formula, space group, case, functional, result
orthorhombic PdZn, "Pmmn, #59", -, SevenNet-l3i5 (machine-learned potential), bulk modulus 111 GPa
orthorhombic VMnIrNi, "Pmmm, #47", lattice parameters set to VMnIrRh values, PBEsol+DMFT, maximum PM-phase persistent d-shell moment 2.370 μ_B; max. d-shell μ_inst 2.951 μ_B
ZnIn4P4Se, R3m, +1.6% biaxial strain in the (0001) plane, r2SCAN, V/N 26 Å³/atom
C6H8Al2O4, P-1, "+2% uniaxial strain along [001], other dimensions held", rMS-RPBEl, harmonic mean of the directional hole effective masses 1.306 m0